Calculated properties

With PBE, we obtain for tetragonal Dy6Mn7Al16 in I4/mmm, No. 139 an a-axis length of 8.896 angstrom and a lattice parameter c of 12.93 angstrom. With PBEsol, we obtain for orthorhombic ZrTiCu2 in Amm2, No. 38 (biaxially strained by +1.6% in the (100) plane) a mean atomic volume of 15.8 A^3/atom. With RPBE, we obtain for Na2LiF3 in P-3m1 a calculated Eg^dir of 6.497 eV. With PET-OMat-S (machine-learned potential), we obtain for RuFeSi4 in R-3m a G_VRH of 38.40 GPa, an E_Hill of 107.2 GPa, an elastic stiffness c11 of 204.3 GPa, an elastic stiffness c12 of 139.7 GPa, an elastic stiffness c13 of 157.9 GPa and an elastic stiffness c33 of 243.2 GPa.